{"formula": "Ti(CH3)Cl3(ads) + AlCl3(ads) → Ti(CH3)Cl2(ads) + AlCl4(ads) on Al-terminated γ-TiAl(110)", "xc": "r2SCAN+rVV10//rev-vdW-DF2", "remark": "the same calculation in rev-vdW-DF2 missed its lab check; the slab's lower magnetic state isn't used; further bonds break past the saddle; the top lies below the separated reactants or products", "ΔE‡ from the separately adsorbed reactants [eV]": 0.79}
{"formula": "bare Cu(111) surface", "case": "reaction [C2H5O]* + Ru(EtCp)2 → EtCp* + [C2H5O]Ru(EtCp) (Ru(EtCp)2 = bis(ethylcyclopentadienyl)ruthenium) at a full inhibitor layer of ethanol (bound by EtOH → C2H5O* + ½ H2; 4.7 per nm²), A = 1.48 nm² per cell", "xc": "r2SCAN+rVV10", "remark": "not checked against measurements; from a constrained structure, not a true saddle", "transition-state energy relative to the separated reactants [eV]": 1.94, "activation barrier from the adsorbed state [eV]": 2.52}
{"formula": "reaction MoH(Cp)* → Mo(Cp)* + H* on Mo/N-terminated β-Mo2N(001)", "xc": "RPBE//rev-vdW-DF2", "E_a from the adsorbed reactant [eV]": 0.36}
{"formula": "Ti on Mo's site beside a vacancy of Se in free-standing monolayer 2H-MoSe2", "xc": "HSE", "remark": "such values missed their lab check", "charge-state transition level (2-/-) referenced to the VBM [eV]": 1.73, "charge-state transition level (2-/-) under the CBM [eV]": 0.25, "defect level ε(-1/-2) with respect to the vacuum level [eV]": -3.99}
{"formula": "Rh (rhodium)", "sg": "Fm-3m", "case": "substitutional Ta on the Rh site at the (111) intrinsic stacking fault", "xc": "r²SCAN", "remark": "not checked against measurements", "E_seg at the site nearest the fault plane, negative for binding [eV]": -0.177}
{"formula": "reaction TiF4* + SiH3* → TiF3* + SiH3F* on Si-terminated C49-TiSi2(021) (axes a < c < b)", "xc": "harmonic transition-state theory on r2SCAN+rVV10//rev-vdW-DF2", "remark": "the same calculation in rev-vdW-DF2 missed its lab check on barriers; the surface itself rearranges; only an estimate, as no saddle converged; further bonds break past the saddle", "log10 of the reverse reaction rate per site in s⁻¹ at unit coverages and 300 °C": 6.8}
{"formula": "Sc3Ni4Ge4", "sg": "Immm", "case": "relaxed using the r2SCAN functional, a the shortest axis and c the longest", "xc": "LAK + Boltzmann transport with a constant mean free path", "remark": "not checked against measurements", "orbital magnetoresistance with the field perpendicular to the current (three-axis average, field × mean free path = 100 T nm) [%]": 3.0, "orbital magnetoresistance with the field perpendicular to the current (three-axis average, field × mean free path = 1000 T nm) [%]": 68, "relative resistivity change from orbital motion in a longitudinal magnetic field, averaged over three axes at Bℓ = 100 T nm [%]": 1.5, "relative resistivity change from orbital motion in a longitudinal magnetic field, averaged over three axes at Bℓ = 1000 T nm [%]": 26}
{"formula": "In-Ga-Zn oxide (amorphous, 1:3:6 metal atomic ratio)", "case": "O atom (bonded to 1 In, 1 Ga and 2 Zn; 3.47 Å from the defect) at interstitial H (charge -1; as a hydroxyl; nearest metals Zn at 2.5 Å, Zn at 2.6 Å, In at 2.7 Å, Ga at 3.0 Å and Zn at 3.0 Å)", "xc": "r²SCAN", "remark": "not checked against measurements; a learned potential made the glass; it may ionize in a larger cell; metals trap two of the electrons, and in HSE06 such forms are almost never as stable as charge +1; includes a lasting rearrangement of the glass; without the cell's charged background, about 0.2 eV higher per unit of positive charge; with the core hole its sign may differ", "initial-state chemical shift of the O 1s binding energy from its mean in the defect-free film [eV]": 0.05, "initial-state O 1s core-level binding energy shift relative to the same atom in the defect-free structure [eV]": -0.25}